Simulation summary

Compound, System, Theory, Remark, Result
"initially bare Si(100), with buckled dimers (p(2×2)), then modified (added HBr: 6.8 per nm²)", "recoil ejection of SiHBr2 from the surface, kick along the outward normal to the group SiHBr2 as a whole, which has 1 Si-Si bond to the surface and whose Si lies 1.29 Å below the highest atom, 1.18 nm² cell at 0 K", r²SCAN molecular dynamics, this method missed its lab check on differences between elements' cohesive energies; the threshold for a recoil of one of its atoms alone could be quite different, minimum recoil kinetic energy needed to escape the surface 3.47 eV; recoil threshold energy normalised by the frozen-atom removal energy 1.29
α-cristobalite SiO2(101) with 4.9 nm⁻² of single (non-geminal) silanols and 2.5 nm⁻² of added HCl, "recoil ejection of H3O from the surface, non-covalently held H3O, kicked as one body along the outward surface normal, O depth 0.99 Å from the topmost atom, 1.63 nm² cell, 0 K", r²SCAN molecular dynamics, "not checked against measurements; it's an ion on the surface but leaves neutral, so this includes moving an electron; may be off, as the trajectory didn't conserve energy well; the threshold for a recoil of one of its atoms alone could be quite different", threshold energy for recoil ejection of O in the form of OH2(ClH) 1.63 eV